PET-MAD-S 1.6+D3(BJ) (machine-learned potential) predicts that CdZn5Se4Te2 (#157) (ε_biax = -1.6% in the (0001) plane) has a volume of 25 Å³ per atom. DFT-r2SCAN gives VW7 (#123) a lattice parameter a of 4.447 angstrom, a c-axis lattice parameter of 6.299 angstrom, a volumetric mass density of 17.83 g/cc and a mean nearest-neighbour distance of 2.720 angstrom. DFT-PBEsol gives LaPdGa2 (#63) a theoretical bandgap energy of 0.0 eV. DFT-HSE06 predicts that CrCuAl (I4mm) (remark: not the ground state; doubtful: it includes the strain energy of another functional's geometry) has an enthalpy of formation of 0.4 eV atom⁻¹. MACE-MPA-0 (machine-learned potential) predicts that ScAgIn2 (#221) has a volume of 22 Å³ per atom. DFT-PBEsol predicts that Al4SiC4 (#186) (ε_biax = -3% in the (0001) plane) has a hole effective mass (harmonic mean over directions) of 1.014 mₑ, an E(ε) − E(0) of 33.45 meV/atom and an average in-plane stress (tensile positive) of -16.15 GPa. DFT-PBEsol gives Cu4Ni2SiGeO10 (Cm) (+0.75% uniaxial strain along [001]) (remark: doubtful: two programs disagree under PBEsol) a D(E) averaged from about 0.4 eV below to about 0.4 eV above EF of 0.327 states/eV per atom. r2SCAN+SOC gives Na2NiCl5 (#107) a maximum local spin moment of 0.850 μ_B and a largest single-atom μ_orb (magnitude) of 0.020 μ_B. r2SCAN+rVV10 predicts that Sn2HfGeO6 (#146) has a volume of 16 Å³ per atom. RS-DDH gives GeBr4 (#121) (external pressure of 1.5 GPa) a theoretical min. direct gap of 5.322 eV. DFT-PBEsol predicts that Mo2WPt6Cu3 (#65) (ε_biax = +2% in the (001) plane) has a D(E) averaged from about 0.4 eV below to about 0.4 eV above EF of 0.546 states/eV per atom, an E(ε) − E(0) of 10.28 meV/atom and an average in-plane stress (tensile positive) of 5.311 GPa. DFT-PBEsol gives MgSb2O6 (#162) an elastic constant C33 of 140.9 GPa, an elastic constant C44 of 52.70 GPa, a VRH Poisson's ratio of 0.277, a longitudinal wave speed cL in a polycrystal of 6.053 km/s, an aggregate shear-wave velocity VS of 3.365 km/s and a ΘD (elastic) of 490.8 K. r2SCAN+D3(BJ) gives CuAlTe2 (#6) a min. optical phonon freq. at Γ (imag. as negative) of 24.31 cm^-1. DFT-PBEsol predicts that ordered Cd0.8Hg0.2Se0.2Te0.8 (#107) has an enthalpy of formation of -0.2 eV atom⁻¹. DFT-PBEsol predicts that FeRhNi6 (#69) has a volume of 11 Å³ per atom. PET-OMat-S (machine-learned potential) gives VTi2NbO8 (#35) a min. optical phonon freq. at Γ (imag. as negative) of -27.96 cm^-1. SevenNet-0 (machine-learned potential) predicts that In4SiO8 (C2/m) has a bulk modulus B0 of 101 GPa. DFT-PBEsol predicts that ZrVPd2Si4 (#47) has an enthalpy of formation of -0.6 eV atom⁻¹. DFT-r2SCAN predicts that ordered Ba0.75Ca0.25Te0.5Se0.5 (#6) has an energy difference ΔE with respect to the Cmmm ordered configuration of -39.06 meV/atom. r2SCAN+SOC gives Ti3Mo5 (#123) (ε_biax = +2.4% in the (110) plane) a D(E) averaged from about 0.2 eV below to about 0.2 eV above EF of 1.055 states/eV per atom and an average in-plane stress (tensile positive) of 4.873 GPa. optB88-vdW gives Ta2NbIr3In3 (#38) (remark: doubtful: it includes the strain energy of another functional's geometry) an enthalpy of formation of -0.2 eV atom⁻¹. DFT-HSE06 predicts that Ba2PtNiSe6 (Fm-3m) has a theoretical bandgap energy of 0.0 eV. MACE-MPA-0 (machine-learned potential) gives Li2RhGa (#216) (ε_biax = +1.2% in the (001) plane) an E(ε) − E(0) of 1.117 meV/atom and an average in-plane stress (tensile positive) of 1.111 GPa. r2SCAN+rVV10+SOC gives Cd3HfRh8 (#156) (fixed Mg3HfRh8 cell) a D(E) averaged from about 0.4 eV below to about 0.4 eV above EF of 0.687 states/eV per atom.